Simulation summary

r²SCAN gives the (111) surface of Rb2LiGdH6 (Fm-3m) a specific surface energy of 0.26 J m⁻².
r²SCAN gives Fe3Pd4 (001) (C2/m) a specific surface energy of 1.80 J m⁻².
r²SCAN gives the (10-12) surface of Ni5ZnGe3 (P63/mcm) (no spin) a specific surface energy of 1.19 J m⁻².
r²SCAN predicts that Ba4RhPd3 (01-11) (P-3m1) has a specific surface energy of 0.64 J m⁻².